Computed values

InPd2Sc2 (space group P4/mbm)
functional: r2SCAN
n(In 5p) per atom summed over filled states: 2.5
band center ε_5p − E_F of occupied In states: -2.49 eV

AlSrSi (space group P-6m2)
functional: r2SCAN
n(Al 3p) per atom summed over filled states: 2.5
band center ε_3p − E_F of occupied Al states: -3.17 eV
n(Si 3p) per atom summed over filled states: 3.5
band center ε_3p − E_F of occupied Si states: -2.97 eV

Sn3GaHf5 (space group P63/mcm)
functional: r2SCAN
n(Hf 5d) per atom summed over filled states: 3.2
band center ε_5d − E_F of occupied Hf states: -1.95 eV
n(Ga 4s) per atom summed over filled states: 1.1
band center ε_4s − E_F of occupied Ga states: -6.80 eV
n(Ga 4p) per atom summed over filled states: 2.3
band center ε_4p − E_F of occupied Ga states: -2.96 eV

Sn3MnLi2O8 (space group R-3m)
functional: r2SCAN+U
n(Mn 3d) per atom summed over filled states: 5.2
centroid of the occupied Mn 3d PDOS (E_VBM = 0): -2.34 eV
n(Sn 5s) per atom summed over filled states: 0.7
centroid of the occupied Sn 5s PDOS (E_VBM = 0): -7.67 eV
n(Sn 5p) per atom summed over filled states: 0.9
centroid of the occupied Sn 5p PDOS (E_VBM = 0): -5.23 eV

Zn9MgCa2 (space group R-3m)
functional: r2SCAN
n(Zn 3d) per atom summed over filled states: 10
band center ε_3d − E_F of occupied Zn states: -7.62 eV

Cd3O2 (space group Cc)
functional: r2SCAN
n(Cd 4d) per atom summed over filled states: 9.9
centroid of the occupied Cd 4d PDOS (E_VBM = 0): -8.02 eV
n(O 2p) per atom summed over filled states: 5.3
centroid of the occupied O 2p PDOS (E_VBM = 0): -2.81 eV

Mg6Ni5 (space group Immm)
functional: r2SCAN
n(Ni 3d) per atom summed over filled states: 9.1
band center ε_3d − E_F of occupied Ni states: -1.58 eV

NiPdB2O6 (space group R-3)
functional: r2SCAN+U
n(O 2p) per atom summed over filled states: 4.9
centroid of the occupied O 2p PDOS (E_VBM = 0): -3.61 eV

Sr3P2F (space group C2/c)
functional: r2SCAN+rVV10
n(P 3p) per atom summed over filled states: 4.7
centroid of the occupied P 3p PDOS (E_VBM = 0): -1.17 eV
n(F 2p) per atom summed over filled states: 5.8
centroid of the occupied F 2p PDOS (E_VBM = 0): -6.08 eV

HoSO5H (space group P21/c)
functional: r2SCAN
n(O 2p) per atom summed over filled states: 4.9
centroid of the occupied O 2p PDOS (E_VBM = 0): -2.75 eV

Re2CrSe4 (space group P1)
functional: r2SCAN
n(Cr 3d) per atom summed over filled states: 5.1
centroid of the occupied Cr 3d PDOS (E_VBM = 0): -2.17 eV
n(Re 5d) per atom summed over filled states: 5.7
centroid of the occupied Re 5d PDOS (E_VBM = 0): -3.26 eV
n(Se 4p) per atom summed over filled states: 4.4
centroid of the occupied Se 4p PDOS (E_VBM = 0): -3.57 eV

ScMgCsTe3 (space group Cmcm)
functional: r2SCAN+rVV10
n(Te 5p) per atom summed over filled states: 5.0
centroid of the occupied Te 5p PDOS (E_VBM = 0): -1.85 eV